First-principles data

Calculations on a free-standing (112) film of 8 cation layers cut from tetragonal (P42/nmc) Hf0.5Zr0.5O2 (indexed on a 3.6 × 3.6 × 5.2 Å cell, Hf and Zr in alternate planes, with 3 × (O added as a peroxide) on each face per 37 Å² cell) with r2SCAN+rVV10 (remark: not checked against measurements) yield a percentage change from bulk in the separation of cation layers 3 and 4 (labelled from the surface whose vacuum level is higher) of 7.1 %, a percentage change from bulk in the separation of cation layers 4 and 5 (labelled from the surface whose vacuum level is higher) of -5.3 %, a percentage change from bulk in the separation of cation layers 5 and 6 (labelled from the surface whose vacuum level is higher) of 6.7 % and a percentage change from bulk in the separation of cation layers 6 and 7 (labelled from the surface whose vacuum level is higher) of -0.7 %.